r²SCAN shifted to the HSE06 gap with spin–orbit coupling predicts that BiRh(SeO₃)₃ in P2₁2₁2₁ has a static refractive index n(0) of 2.07, an ε_inf of 4.30, a refractive index n (λ = 589 nm) of 2.14, an optical birefringence (λ → ∞) of 0.046, a double refraction for 589 nm light of 0.051 and an Abbe number of 21. r²SCAN+U shifted to the HSE06 gap gives MgCrF₅ in P2₁/c a static refractive index n(0) of 1.48, an ε_inf of 2.20, a refractive index n (λ = 589 nm) of 1.49, an optical birefringence (λ → ∞) of 0.017, a double refraction for 589 nm light of 0.016 and an Abbe number of 66. r²SCAN+rVV10 shifted to the HSE06 gap predicts that C2H2AgClN2S2 in P212121 has a static refractive index n(0) of 2.01, an ε_inf of 4.03, a refractive index n (λ = 589 nm) of 2.08, an optical birefringence (λ → ∞) of 0.285, a double refraction for 589 nm light of 0.321 and an Abbe number of 18. r²SCAN+rVV10 shifted to the HSE06 gap gives Am₄OBr₆ in P6₃mc a static refractive index n(0) of 2.25, an ε_inf of 5.06, a refractive index n (λ = 589 nm) of 2.53, an optical birefringence (λ → ∞) of 0.047, a double refraction for 589 nm light of 0.116 and a direct-transition absorption onset at α = 1 × 10⁴ cm⁻¹ of 2.31 eV. r²SCAN shifted to the HSE06 gap with spin–orbit coupling predicts that AcBiV₂O₈ in I4̄m2 has a static refractive index n(0) of 2.13, an ε_inf of 4.55, a refractive index n (λ = 589 nm) of 2.20, an optical birefringence (λ → ∞) of 0.208, a double refraction for 589 nm light of 0.233 and an Abbe number of 21. r²SCAN shifted to the HSE06 gap gives KMnTiSe3 in P-1 a static refractive index n(0) of 2.61, an ε_inf of 6.82, a refractive index n (λ = 589 nm) of 2.75, an optical birefringence (λ → ∞) of 0.463, a double refraction for 589 nm light of 0.577 and a direct-transition absorption onset at α = 1 × 10⁴ cm⁻¹ of 1.71 eV. r²SCAN+rVV10 shifted to the HSE06 gap predicts that RbNdGeS4 in P21/m has a static refractive index n(0) of 2.20, an ε_inf of 4.85, a refractive index n (λ = 589 nm) of 2.29, an optical birefringence (λ → ∞) of 0.089, a double refraction for 589 nm light of 0.110 and an Abbe number of 18. r²SCAN+rVV10 shifted to the HSE06 gap predicts that OsIBr₃ in Cc has a static refractive index n(0) of 3.42, an ε_inf of 11.7, a refractive index n (λ = 589 nm) of 2.12, an optical birefringence (λ → ∞) of 0.994, a double refraction for 589 nm light of 1.500 and a direct-transition absorption onset at α = 1 × 10⁴ cm⁻¹ of 0.99 eV. r²SCAN+rVV10 shifted to the HSE06 gap gives Mg(SH)Cl in P6₃mc a static refractive index n(0) of 1.80, an ε_inf of 3.24, a refractive index n (λ = 589 nm) of 1.83, an optical birefringence (λ → ∞) of 0.009, a double refraction for 589 nm light of 0.006 and an Abbe number of 39. r²SCAN shifted to the HSE06 gap gives KC₂N₃ in P2₁/c a static refractive index n(0) of 1.75, an ε_inf of 3.06, a refractive index n (λ = 589 nm) of 1.80, an optical birefringence (λ → ∞) of 0.546, a double refraction for 589 nm light of 0.611 and an Abbe number of 22. r²SCAN+rVV10 shifted to the HSE06 gap predicts that BeGeBr₄ in Cmcm has a static refractive index n(0) of 2.08, an ε_inf of 4.31, a refractive index n (λ = 589 nm) of 2.17, an optical birefringence (λ → ∞) of 0.176, a double refraction for 589 nm light of 0.238 and an Abbe number of 15. r²SCAN+rVV10 shifted to the HSE06 gap gives Ca(OH)Cl in P3m1 a static refractive index n(0) of 1.67, an ε_inf of 2.80, a refractive index n (λ = 589 nm) of 1.69, an optical birefringence (λ → ∞) of 0.019, a double refraction for 589 nm light of 0.021 and an Abbe number of 51. r²SCAN shifted to the HSE06 gap predicts that Gd2Hf2O5S2 in I4/mmm has a static refractive index n(0) of 2.18, an ε_inf of 4.77, a refractive index n (λ = 589 nm) of 2.25, an optical birefringence (λ → ∞) of 0.006, a double refraction for 589 nm light of 0.013 and an Abbe number of 25. r²SCAN shifted to the HSE06 gap gives Na7Al3O8 in P-1 a static refractive index n(0) of 1.56, an ε_inf of 2.44, a refractive index n (λ = 589 nm) of 1.58, an optical birefringence (λ → ∞) of 0.003, a double refraction for 589 nm light of 0.003 and an Abbe number of 40. r²SCAN+rVV10 shifted to the HSE06 gap predicts that C₁₄H₂₈N₁₂O₁₀ in P1̄ has a static refractive index n(0) of 1.69, an ε_inf of 2.86, a refractive index n (λ = 589 nm) of 1.72, an optical birefringence (λ → ∞) of 0.334, a double refraction for 589 nm light of 0.360 and an Abbe number of 38. r²SCAN+U shifted to the HSE06 gap gives Ti(SO₃)₂ in P2₁/c a static refractive index n(0) of 2.01, an ε_inf of 4.05, a refractive index n (λ = 589 nm) of 2.11, an optical birefringence (λ → ∞) of 0.209, a double refraction for 589 nm light of 0.252 and an Abbe number of 12. r²SCAN shifted to the HSE06 gap predicts that SrPbSiO₄ in P2₁2₁2₁ has a static refractive index n(0) of 1.94, an ε_inf of 3.77, a refractive index n (λ = 589 nm) of 1.99, an optical birefringence (λ → ∞) of 0.030, a double refraction for 589 nm light of 0.038 and an Abbe number of 30. r²SCAN+U+rVV10 shifted to the HSE06 gap predicts that KBaCrCl6 in P-31c has a static refractive index n(0) of 1.73, an ε_inf of 2.98, a refractive index n (λ = 589 nm) of 1.76, an optical birefringence (λ → ∞) of 0.026, a double refraction for 589 nm light of 0.027 and an Abbe number of 28. r²SCAN shifted to the HSE06 gap gives PrCuS2 in P21/c a static refractive index n(0) of 2.79, an ε_inf of 7.80, a refractive index n (λ = 589 nm) of 3.17, an optical birefringence (λ → ∞) of 0.111, a double refraction for 589 nm light of 0.239 and a direct-transition absorption onset at α = 1 × 10⁴ cm⁻¹ of 2.12 eV. r²SCAN+U shifted to the HSE06 gap gives orthorhombic perovskite KMnF₃ in Pnma a static refractive index n(0) of 1.47, an ε_inf of 2.17, a refractive index n (λ = 589 nm) of 1.48, an optical birefringence (λ → ∞) of 0.002, a double refraction for 589 nm light of 0.002 and an Abbe number of 75. When KMnF3 (cubic perovskite, Pm-3m) is measured, the electronic permittivity is 2.1. When KMnF3 (cubic, Pm-3m) is measured, the refractive index is 1.4543 (at 435.8 nm, 298 K). r²SCAN+rVV10 shifted to the HSE06 gap predicts that RbCeTiS₄ in P2₁/m has a static refractive index n(0) of 2.11, an ε_inf of 4.45, a refractive index n (λ = 589 nm) of 2.18, an optical birefringence (λ → ∞) of 0.127, a double refraction for 589 nm light of 0.157 and an Abbe number of 19. r²SCAN shifted to the HSE06 gap gives tetragonal Na₃PO₄ a static refractive index n(0) of 1.51, an ε_inf of 2.29, a refractive index n (λ = 589 nm) of 1.52, an optical birefringence (λ → ∞) of 0.004, a double refraction for 589 nm light of 0.005 and an Abbe number of 72. In the lab, it shows a refractive index of 1.508 (at 589 nm, greatest principal value). r²SCAN shifted to the HSE06 gap predicts that La₄Cu₃MoO₁₂ in P2₁/m has a static refractive index n(0) of 2.05, an ε_inf of 4.19, a refractive index n (λ = 589 nm) of 2.13, an optical birefringence (λ → ∞) of 0.038, a double refraction for 589 nm light of 0.062 and an Abbe number of 15. r²SCAN+rVV10 shifted to the HSE06 gap gives SiH₄Se in Amm2 a static refractive index n(0) of 1.81, an ε_inf of 3.26, a refractive index n (λ = 589 nm) of 1.85, an optical birefringence (λ → ∞) of 0.293, a double refraction for 589 nm light of 0.331 and an Abbe number of 25. r²SCAN shifted to the HSE06 gap gives Sr₃CuIrO₆ in C2/c a static refractive index n(0) of 2.23, an ε_inf of 4.95, a refractive index n (λ = 589 nm) of 2.59, an optical birefringence (λ → ∞) of 0.303, a double refraction for 589 nm light of 1.086 and a direct-transition absorption onset at α = 1 × 10⁴ cm⁻¹ of 1.66 eV. r²SCAN+rVV10 shifted to the HSE06 gap gives Cs₂HgSBr₆ in I4/mmm a static refractive index n(0) of 2.37, an ε_inf of 5.61, a refractive index n (λ = 589 nm) of 2.91, an optical birefringence (λ → ∞) of 0.164, a double refraction for 589 nm light of 0.247 and a direct-transition absorption onset at α = 1 × 10⁴ cm⁻¹ of 2.23 eV. r²SCAN+rVV10 shifted to the HSE06 gap gives MgCdIn₂Cl₆ in P4mm a static refractive index n(0) of 1.98, an ε_inf of 3.92, a refractive index n (λ = 589 nm) of 2.05, an optical birefringence (λ → ∞) of 0.002, a double refraction for 589 nm light of 0.002 and an Abbe number of 21. r²SCAN shifted to the HSE06 gap gives AlTaO₄ in P2₁/c a static refractive index n(0) of 2.05, an ε_inf of 4.21, a refractive index n (λ = 589 nm) of 2.10, an optical birefringence (λ → ∞) of 0.154, a double refraction for 589 nm light of 0.164 and an Abbe number of 32. r²SCAN+U shifted to the HSE06 gap predicts that Ag2Mn2Fe(PO4)3 in C2 has a static refractive index n(0) of 1.91, an ε_inf of 3.66, a refractive index n (λ = 589 nm) of 2.03, an optical birefringence (λ → ∞) of 0.056, a double refraction for 589 nm light of 0.207 and a direct-transition absorption onset at α = 1 × 10⁴ cm⁻¹ of 1.94 eV. r²SCAN+rVV10 shifted to the HSE06 gap gives Cs₂Rb₂HgSb₂ in R3̄m a static refractive index n(0) of 2.40, an ε_inf of 5.78, a refractive index n (λ = 589 nm) of 3.27, an optical birefringence (λ → ∞) of 0.708, a double refraction for 589 nm light of 1.796 and a direct-transition absorption onset at α = 1 × 10⁴ cm⁻¹ of 1.94 eV. r²SCAN shifted to the HSE06 gap gives Cs2MgH4 in I4/mmm a static refractive index n(0) of 1.82, an ε_inf of 3.32, a refractive index n (λ = 589 nm) of 1.88, an optical birefringence (λ → ∞) of 0.015, a double refraction for 589 nm light of 0.016 and an Abbe number of 21. r²SCAN+rVV10 shifted to the HSE06 gap predicts that Be₄(P₂S₆)₃ in C2/m has a static refractive index n(0) of 2.31, an ε_inf of 5.36, a refractive index n (λ = 589 nm) of 2.42, an optical birefringence (λ → ∞) of 0.182, a double refraction for 589 nm light of 0.219 and an Abbe number of 16.